DFT results

| formula | symmetry | case | expt. | method | computed smallest direct gap [eV] |
|---|---|---|---|---|---|
| Cd₄Pb₄S₇Se | No. 8 | - | - | HSE06@PBE | 2.246 |
| WMo3S6Se2 | Cm | at 3 GPa | - | TASK | 1.620 |
| SnPbSSe | No. 38 | uniaxially strained by -1% along [100] | - | HSE06@PBE | 1.099 |
| MgSiP2 | Pna21 | - | MgSiP2 (chalcopyrite, I-42d): band gap 2.03 eV | HSE06@PBE | 2.622 |